DFT results

- HfZrCuSi4, (001) film, about 7 Å thick (on the ordered crystal's own axes): SG4 E_vac − E_F 4.25 eV